DFT results

1. stannite Cu2HgGeS4 (I-42m), -3% biaxial strain in the (110) plane: HISS calculated energy gap 1.6 eV; vs experiment: unstrained Cu2HgGeS4 (high-temperature orthorhombic, Pmn21): band gap = 1.6 eV
2. Ni3Ag2In (#5), at a pressure of 10 GPa: PBEsol+DMFT calculated energy gap 0.0 eV
3. 3R-Lu2CCl2, at a pressure of 3 GPa: HSE06+D3 calculated energy gap 1.7 eV
4. Bi (#62): HSE06 calculated energy gap 0.0 eV; vs experiment: Bi (phase not stated): band gap = 0.8 eV (monolayer, planar honeycomb bonded to SiC(0001), topologically nontrivial gap)
5. CrCo2Sn (#225): PBEsol+DMFT calculated energy gap 0.0 eV
6. Sr3In2O5Se (#123): PBEsol calculated energy gap 0.8 eV
7. CaAl2As2 (P63/mmc): GW (G₀W₀@r²SCAN) calculated energy gap 1.0 eV
8. Na2AgTlF6 (#146), at a pressure of 5 GPa: DD-RSH-CAM calculated energy gap 5.6 eV